| Compound | Symmetry | Functional | Remark | Energy above hull [meV/atom] | Density [g/cm³] | Formation energy with spin-orbit coupling [eV/atom] |
|---|---|---|---|---|---|---|
| RbPmTe4 | No. 125 | r²SCAN+rVV10 | 4f levels left out | 0.0 | 5.70 | -1.131 |